DFT results

| crystal | symmetry | system | method | remark | result |
|---|---|---|---|---|---|
| Nb1 O4 Sr2 | I4/mmm | - | r²SCAN+DMFT at 600 K, paramagnetic | - | mass enhancement m*/m from DFT+DMFT 1.43; instantaneous on-site magnetic moment m_inst (DMFT) 1.479 μ_B; DMFT local moment m_loc on long timescales 0.36 μ_B; paramagnetic DMFT band gap 0.0 eV |
| Al4 Fe3 Mn1 | P4/mmm | - | r²SCAN with spin-orbit coupling in second variation | - | orbital magnetic moment of the most magnetic atom (r2SCAN) 0.006 μ_B |
| N10 Si7 Sr1 | Pc | (100) face | r²SCAN+rVV10 | may be polar | surface energy per unit area 2.5 J/m^2 |
| spinel CdCr2S4 | Fd-3m | (110) surface | DFT-r2SCAN | may be polar | surface energy per unit area 1.0 J/m^2 |